DFT results

When a (001) slab of tetragonal Rh₄InSn₆ (I-42m, no. 121) (t_film = 4.8 Å) is calculated with MACE-MPA-0 (machine-learned potential), the surface energy is 0.92 J/m2.
When the (110) surface of Ti4IrCu (P4/mmm) (6.4 Å film) is calculated with DFT-PBEsol, the surface energy is 2.27 J/m2.